Hf1 Lu1 N2 [R3̄m, No. 166] by r2SCAN meta-GGA => modulus of rigidity 179 GPa, elastic modulus (E) 428 GPa
LiSrLa3ZnSb2O12 [P1] by r2SCAN meta-GGA => modulus of rigidity 60 GPa, elastic modulus (E) 154 GPa
Gd15 O24 Pb1 [P1, No. 1] by r2SCAN meta-GGA => modulus of rigidity 56 GPa, elastic modulus (E) 148 GPa
Ca1 Cu4 La1 [C2/m, No. 12] by r2SCAN meta-GGA => modulus of rigidity 18 GPa, elastic modulus (E) 50 GPa
Mo2 O7 V2 [P1̄, No. 2] by r2SCAN meta-GGA => modulus of rigidity 101 GPa, elastic modulus (E) 261 GPa
NaCrV4O12 [C2/c] by r2SCAN+U => modulus of rigidity 57 GPa, elastic modulus (E) 144 GPa
Ag1 Bi5 Ni4 [Cmcm, No. 63] by r2SCAN+rVV10 => modulus of rigidity 35 GPa, elastic modulus (E) 95 GPa
Cs1 In5 Ni3 [P6/mmm, No. 191] by r2SCAN+rVV10 => modulus of rigidity 24 GPa, elastic modulus (E) 59 GPa
Nb3Fe3Al2 [C2/c] by r2SCAN meta-GGA => modulus of rigidity 82 GPa, elastic modulus (E) 211 GPa
orthorhombic perovskite BaCeO₃ [Pnma, No. 62] by r2SCAN meta-GGA => modulus of rigidity 51 GPa, elastic modulus (E) 133 GPa
O3 Pb1 Sn1 [Imma, No. 74] by r2SCAN meta-GGA => modulus of rigidity 73 GPa, elastic modulus (E) 191 GPa
BaFe2As2 [I4/mmm] by r2SCAN meta-GGA => modulus of rigidity 36 GPa, elastic modulus (E) 90 GPa
NaHf2Al7Si [P4/nmm] by r2SCAN meta-GGA => modulus of rigidity 48 GPa, elastic modulus (E) 118 GPa
Al14 Ga8 Li7 Mg3 N31 Sr8 [P1, No. 1] by r2SCAN meta-GGA => modulus of rigidity 82 GPa, elastic modulus (E) 202 GPa
Al4 B32 Ba1 Ge2 Ti1 W29 [Cm, No. 8] by r2SCAN meta-GGA => modulus of rigidity 139 GPa, elastic modulus (E) 341 GPa
O6 Sn1 Ti2 [C2/c, No. 15] by r2SCAN meta-GGA => modulus of rigidity 90 GPa, elastic modulus (E) 236 GPa
Al6 Mg1 O10 [Cm, No. 8] by r2SCAN meta-GGA => modulus of rigidity 112 GPa, elastic modulus (E) 286 GPa
Li3 Ni3 O7 Ta1 [R3, No. 146] by r2SCAN+U+rVV10 => modulus of rigidity 92 GPa, elastic modulus (E) 229 GPa
Hf6 N8 Ti1 [P1̄, No. 2] by r2SCAN meta-GGA => modulus of rigidity 168 GPa, elastic modulus (E) 408 GPa
Ca7 Ge1 Mn8 Nb8 O48 Y8 [P1, No. 1] by r2SCAN meta-GGA => modulus of rigidity 64 GPa, elastic modulus (E) 169 GPa
Cd4 S1 Te3 [I4̄2m, No. 121] by r2SCAN meta-GGA => modulus of rigidity 15 GPa, elastic modulus (E) 40 GPa
Ga1 Hf4 S8 [R3̄m, No. 166] by r2SCAN meta-GGA => modulus of rigidity 23 GPa, elastic modulus (E) 54 GPa
Zr4O11H6 [C2] by r2SCAN meta-GGA => modulus of rigidity 40 GPa, elastic modulus (E) 99 GPa
Cu1 Pd1 Sr1 [Imma, No. 74] by r2SCAN+rVV10 => modulus of rigidity 30 GPa, elastic modulus (E) 80 GPa
O5 Ti1 Tl2 [Pnma, No. 62] by r2SCAN meta-GGA => modulus of rigidity 56 GPa, elastic modulus (E) 149 GPa
Ti6TaZn3Ga18 [R-3] by r2SCAN meta-GGA => modulus of rigidity 50 GPa, elastic modulus (E) 130 GPa
K2PbZnO4 [P2/c] by r2SCAN meta-GGA => modulus of rigidity 38 GPa, elastic modulus (E) 100 GPa
Ir4 Sr1 Tb1 [R3̄m, No. 166] by r2SCAN meta-GGA => modulus of rigidity 53 GPa, elastic modulus (E) 145 GPa
Rb2Sr2GeNb2O10 [I4/mmm] by r2SCAN meta-GGA => modulus of rigidity 57 GPa, elastic modulus (E) 143 GPa
V2Mo4N7 [P63/mcm] by r2SCAN meta-GGA => modulus of rigidity 223 GPa, elastic modulus (E) 543 GPa
Pd5 Te1 Ti1 [P4/mmm, No. 123] by r2SCAN meta-GGA => modulus of rigidity 39 GPa, elastic modulus (E) 107 GPa
Hf3 O3 Sc2 [P6₃/mmc, No. 194] by r2SCAN meta-GGA => modulus of rigidity 81 GPa, elastic modulus (E) 208 GPa